Computed values

Sb diffusion along the (11-21)[1-100] symmetric tilt grain boundary in hcp Ru; DFT (r2SCAN) (remark: this method missed its lab check); migration barrier of the pair of substitutional Sb and a vacancy on Ru sites (along [1-100]): 1.92 eV; migration barrier of the pair of substitutional Sb and a vacancy on Ru sites (along [11-2-6]): 1.92 eV